Within RPBE at r²SCAN's lattice, O on F's site next to a vacancy of F in CaF2 (Fm-3m) (charge 0, C2v symmetry) is found to have an interatomic distance d_O–Ca from the defect O, averaged over 4 adjacent Ca atoms of 2.234 Å.